## HfTiSe4 (No. 141)
DFT (PBEsol) results
electron effective mass m*: 0.67 m0